PBEsol+DMFT run on CaMgTi4O8 in Amm2, no. 38 finished: largest lasting moment of a d shell in the paramagnet = 0.287 μB, largest instantaneous moment of a d shell = 1.363 μB, mass enhancement of the quasiparticles = 1.482
PBEsol+DMFT run on LiNbO3-type MgTiO3, uniaxially strained by +0.75% along [1-100] finished: largest lasting moment of a d shell in the paramagnet = 0.000 μB, largest instantaneous moment of a d shell = 1.173 μB
PBEsol+DMFT run on FeCo2Pt4Ni in P2/m, no. 10, -1% equibiaxial strain in (100) finished: largest lasting moment of a d shell in the paramagnet = 2.588 μB, largest instantaneous moment of a d shell = 2.829 μB
PBEsol+DMFT run on NiPbBr6 in R-3 finished: largest lasting moment of a d shell in the paramagnet = 0.057 μB, largest instantaneous moment of a d shell = 1.087 μB
PBEsol+DMFT run on Sc2Co3In in P6_3/mmc, no. 194 finished: largest lasting moment of a d shell in the paramagnet = 0.575 μB, largest instantaneous moment of a d shell = 1.534 μB, mass enhancement of the quasiparticles = 1.817
PBEsol+DMFT run on Cs2NbVS4 in P-6m2 finished: largest lasting moment of a d shell in the paramagnet = 0.445 μB, largest instantaneous moment of a d shell = 1.945 μB, mass enhancement of the quasiparticles = 1.642
PBEsol+DMFT run on Mn2Fe2PdNi3 in C2/m, no. 12 finished: largest lasting moment of a d shell in the paramagnet = 3.273 μB, largest instantaneous moment of a d shell = 3.490 μB
PBEsol+DMFT run on VSn3S7Se in P3m1, no. 156, -3% biaxial (0001) strain at constant perpendicular cell length finished: largest lasting moment of a d shell in the paramagnet = 1.097 μB, largest instantaneous moment of a d shell = 1.972 μB, mass enhancement of the quasiparticles = 1.987
PBEsol+DMFT run on TaCo4Ge5 in P4/mmm, no. 123 finished: largest lasting moment of a d shell in the paramagnet = 0.351 μB, largest instantaneous moment of a d shell = 1.374 μB, mass enhancement of the quasiparticles = 1.472
PBEsol+DMFT run on La3LuCo4Sn2 in Amm2, no. 38, 1.5 GPa finished: largest lasting moment of a d shell in the paramagnet = 0.417 μB, largest instantaneous moment of a d shell = 1.471 μB, mass enhancement of the quasiparticles = 1.595
PBEsol+DMFT run on Sr2FeIr4Ge3 in P-4m2 finished: largest lasting moment of a d shell in the paramagnet = 2.579 μB, largest instantaneous moment of a d shell = 2.790 μB
PBEsol+DMFT run on BaMoPO6 in P312 finished: largest lasting moment of a d shell in the paramagnet = 0.906 μB, largest instantaneous moment of a d shell = 1.653 μB
PBEsol+DMFT run on Fe3B in I-42m, no. 121, -1.2% equibiaxial strain in (100) finished: largest lasting moment of a d shell in the paramagnet = 0.946 μB, largest instantaneous moment of a d shell = 1.978 μB, mass enhancement of the quasiparticles = 2.114
PBEsol+DMFT run on TmMn2Sn2 in I4/mmm, no. 139, lattice parameters set to TmMn2Ge2 values finished: largest lasting moment of a d shell in the paramagnet = 2.052 μB, largest instantaneous moment of a d shell = 2.654 μB
PBEsol+DMFT run on Ti3V2N4 in C2/m, no. 12, 4 GPa finished: largest lasting moment of a d shell in the paramagnet = 0.109 μB, largest instantaneous moment of a d shell = 1.800 μB, mass enhancement of the quasiparticles = 1.230
PBEsol+DMFT run on V4ZnC2As in P-6m2, no. 187, uniaxially strained by +1.5% along [11-20] finished: largest lasting moment of a d shell in the paramagnet = 0.153 μB, largest instantaneous moment of a d shell = 1.815 μB, mass enhancement of the quasiparticles = 1.223
PBEsol+DMFT run on FeCo2Ni2 in R3m, no. 160, +1.5% biaxial (0001) strain at constant perpendicular cell length finished: largest lasting moment of a d shell in the paramagnet = 1.732 μB, largest instantaneous moment of a d shell = 2.359 μB, mass enhancement of the quasiparticles = 2.675
PBEsol+DMFT run on PdNi3Au3In5 in P3m1, no. 156 finished: largest lasting moment of a d shell in the paramagnet = 0.082 μB, largest instantaneous moment of a d shell = 0.982 μB, mass enhancement of the quasiparticles = 1.241
PBEsol+DMFT run on YCo3B2 in P6/mmm, no. 191 finished: largest lasting moment of a d shell in the paramagnet = 0.133 μB, largest instantaneous moment of a d shell = 1.419 μB, mass enhancement of the quasiparticles = 1.326
PBEsol+DMFT run on TaMoN2 in Pmma, no. 51 finished: largest lasting moment of a d shell in the paramagnet = 0.133 μB, largest instantaneous moment of a d shell = 1.688 μB, mass enhancement of the quasiparticles = 1.117
PBEsol+DMFT run on Mn2Fe2Al7 in C2/m finished: largest lasting moment of a d shell in the paramagnet = 1.785 μB, largest instantaneous moment of a d shell = 2.508 μB
PBEsol+DMFT run on Sc3Ni2Ag in P4/mmm, no. 123, -2.4% equibiaxial strain in (100) finished: largest lasting moment of a d shell in the paramagnet = 0.042 μB, largest instantaneous moment of a d shell = 1.012 μB, mass enhancement of the quasiparticles = 1.101
PBEsol+DMFT run on FePtPdNi5 in P4/mmm, no. 123 finished: largest lasting moment of a d shell in the paramagnet = 2.604 μB, largest instantaneous moment of a d shell = 2.804 μB
PBEsol+DMFT run on PtCo3Pd in Imm2, no. 44 finished: largest lasting moment of a d shell in the paramagnet = 1.410 μB, largest instantaneous moment of a d shell = 1.822 μB, mass enhancement of the quasiparticles = 3.381
PBEsol+DMFT run on HfTiSe2Te2 in C2/m, no. 12 finished: largest lasting moment of a d shell in the paramagnet = 0.101 μB, largest instantaneous moment of a d shell = 1.519 μB, mass enhancement of the quasiparticles = 1.097
PBEsol+DMFT run on Ti4AlGeC2 in P-6m2, no. 187 finished: largest lasting moment of a d shell in the paramagnet = 0.085 μB, largest instantaneous moment of a d shell = 1.563 μB, mass enhancement of the quasiparticles = 1.105
PBEsol+DMFT run on TiCoPtAl in F-43m, no. 216, +2.4% strain along [001], no Poisson relaxation finished: largest lasting moment of a d shell in the paramagnet = 1.196 μB, largest instantaneous moment of a d shell = 1.641 μB
PBEsol+DMFT run on Mn2FeGe3 in Cmmm, no. 65 finished: largest lasting moment of a d shell in the paramagnet = 1.734 μB, largest instantaneous moment of a d shell = 2.466 μB
PBEsol+DMFT run on TaTiCo2 in P4/mmm, no. 123 finished: largest lasting moment of a d shell in the paramagnet = 0.477 μB, largest instantaneous moment of a d shell = 1.615 μB, mass enhancement of the quasiparticles = 1.637
PBEsol+DMFT run on MgCoIrSn in F-43m, no. 216, +1.5% equibiaxial strain in (110) finished: largest lasting moment of a d shell in the paramagnet = 0.488 μB, largest instantaneous moment of a d shell = 1.419 μB, mass enhancement of the quasiparticles = 1.886
PBEsol+DMFT run on TiCo2As2 in P-3m1, +1.5% uniaxial strain along [1-100] finished: largest lasting moment of a d shell in the paramagnet = 0.178 μB, largest instantaneous moment of a d shell = 1.619 μB, mass enhancement of the quasiparticles = 1.347
PBEsol+DMFT run on Fe3Pd3Ni2 in Pmmm finished: largest lasting moment of a d shell in the paramagnet = 2.783 μB, largest instantaneous moment of a d shell = 2.923 μB